{"compound": "bare Ru(0001)", "system": "S atom (bonded to 2 C, and to Ru of the surface) of intact adsorbed thiophene, coverage 0.99 per nm²", "method": "r2SCAN+rVV10", "remark": "at best metastable, as a reacted form is lower", "shortest bond length S-C [Å]": 1.80, "longest bond length S-C [Å]": 1.81, "bond length S-Ru (to the surface) [Å]": 2.35, "height above the adsorbate-free surface's top heavy atom [Å]": 2.3}